According to binary-encounter-Bethe (BEB) theory on Hartree-Fock orbitals with an ωB97M-V threshold, gaseous BBr2I (name: dibromoiodoborane) (remark: not checked against measurements) has a total electron-impact ionization cross section at 10 eV of 0.0420 Å², a total electron-impact ionization cross section at 12 eV of 0.782 Å², a total electron-impact ionization cross section at 15 eV of 3.07 Å², a total electron-impact ionization cross section at 20 eV of 6.84 Å², a total electron-impact ionization cross section at 30 eV of 11.2 Å² and a total electron-impact ionization cross section at 50 eV of 14.0 Å². At the binary-encounter-Bethe (BEB) theory on Hartree-Fock orbitals with an ωB97M-V threshold level, gaseous IrF2(NH2) (name: amidodifluoroiridium) (remark: not checked against measurements; Hartree-Fock's electronic state may differ from DFT's) shows a total electron-impact ionization cross section at 10 eV of 0.101 Å², a total electron-impact ionization cross section at 12 eV of 0.376 Å², a total electron-impact ionization cross section at 15 eV of 1.12 Å², a total electron-impact ionization cross section at 20 eV of 2.58 Å², a total electron-impact ionization cross section at 30 eV of 5.46 Å² and a total electron-impact ionization cross section at 50 eV of 8.22 Å². At the binary-encounter-Bethe (BEB) theory on Hartree-Fock orbitals with an ωB97M-V threshold level, gaseous Bi(OtBu)3 (name: tris(tert-butoxo)bismuth) (remark: not checked against measurements) shows a total electron-impact ionization cross section at 10 eV of 0.168 Å², a total electron-impact ionization cross section at 12 eV of 0.684 Å², a total electron-impact ionization cross section at 15 eV of 3.34 Å², a total electron-impact ionization cross section at 20 eV of 11.7 Å², a total electron-impact ionization cross section at 30 eV of 24.7 Å² and a total electron-impact ionization cross section at 50 eV of 36.3 Å². At the binary-encounter-Bethe (BEB) theory on Hartree-Fock orbitals with an ωB97M-V threshold level, gaseous NHtBu (name: tert-butylaminyl radical) (remark: not checked against measurements; its ionization threshold is unsure) shows a total electron-impact ionization cross section at 10 eV of 0.0136 Å², a total electron-impact ionization cross section at 12 eV of 0.146 Å², a total electron-impact ionization cross section at 15 eV of 0.891 Å², a total electron-impact ionization cross section at 20 eV of 3.50 Å², a total electron-impact ionization cross section at 30 eV of 7.67 Å² and a total electron-impact ionization cross section at 50 eV of 11.4 Å².